1. hexagonal Te$_{2}$Se (0001) surface [#186]: r2SCAN+rVV10 surface energy per unit area 0.19 J/m2
2. NiAs-type iron monoantimonide, double counting: fixed, kelvin: 600: r2SCAN+DMFT at 600 K with a fixed double counting, paramagnetic DMFT bandgap E$_{g}$ in the PM phase 0.0 eV
3. pseudocubic Si$_{3}$P$_{4}$ [#215]: LAK ρ$_{calc}$ 2.56 g/cc, E$_{compound}$ − E$_{competing}$ phases 49 meV atom⁻¹
4. pyroxene-type iron metagermanate: r2SCAN+U magnetization M 0.00 μB per atom
5. Sc5O7 [P-1]: DFT-r2SCAN bulk modulus B 142 GPa
6. monoclinic Sr$_{8}$Fe$_{3}$N$_{8}$ [#12]: DFT-r2SCAN formation energy -0.78 eV/atom
7. orthorhombic calcium zirconate: a learned potential, Reuss's bound at 300 K, on a structure that the potential relaxed and DFT didn't MLIP-predicted bulk modulus (Reuss average) at 300 K 161.3 GPa [experiment: bulk modulus = 154 GPa]
8. betaII-lithium iron silicate: DFT-HSE06 computed direct gap E$_{g}$^dir 3.69 eV
9. AlSiCN [Pmm2]: DFT-HSE06 computed E$_{gap}$ 1.55 eV
10. zinc-blende CdTe [F-43m]: r2SCAN+rVV10 bulk modulus B 42 GPa [experiment: bulk modulus = 42.5 GPa (zincblende, ultrasonic)]
11. A15 V$_{3}$Pd [#223]: DFT-PBEsol ρ$_{calc}$ 8.03 g/cc, E$_{compound}$ − E$_{competing}$ phases 5 meV atom⁻¹, total density of states (TDOS) at E$_{F}$ 1.83 per eV per atom
12. rhombohedral Zr$_{2}$Be$_{17}$ [#166]: DFT-r2SCAN magnetization M 0.00 μB per atom
13. orthorhombic Y$_{2}$GaAs [#63]: DFT-PBEsol magnetization M 0.00 μB per atom
14. cubic Zn$_{3}$BeTe$_{4}$ [#215]: DFT-HSE06 computed E$_{gap}$ 2.73 eV
15. triclinic Li$_{3}$V$_{5}$O$_{10}$ [#2]: r2SCAN+U shear modulus G 69 GPa, Young's modulus E 167 GPa
16. monoclinic ZnTiNb$_{2}$O$_{8}$ [#3]: r2SCAN+rVV10 ρ$_{calc}$ 5.40 g/cc, E$_{compound}$ − E$_{competing}$ phases 20 meV atom⁻¹, cohesive energy (E$_{coh}$) 6.43 eV/atom
17. monoclinic Mn$_{2}$Sn$_{3}$O$_{8}$ [#12]: DFT-r2SCAN shear modulus G 42 GPa, Young's modulus E 113 GPa
18. rhombohedral AgAsO$_{3}$ [#148]: DFT-HSE06 computed E$_{gap}$ 2.21 eV
19. Mg3NF3 [Pm-3m]: DFT-r2SCAN ρ$_{calc}$ 3.21 g/cc, E$_{compound}$ − E$_{competing}$ phases -15 meV atom⁻¹, cohesive energy (E$_{coh}$) 4.61 eV/atom [experiment: density = 3.18 g/cm³ (cubic, X-ray density, powder X-ray diffraction)]
20. tetragonal AuGaI$_{4}$ [#82]: DFT-HSE06 computed E$_{gap}$ 2.70 eV
21. tetragonal CaNi$_{4}$As$_{2}$ [#136]: DFT-r2SCAN bulk modulus B 142 GPa
22. monoclinic BaBiF$_{5}$ [#14]: r2SCAN+rVV10 formation energy -3.35 eV/atom
23. ScIn3S6 [I41/amd]: DFT-HSE06 computed E$_{gap}$ 1.81 eV
24. LiScGe [P4/nmm]: DFT-r2SCAN energy difference (half-Heusler minus reference structure) 84 meV atom⁻¹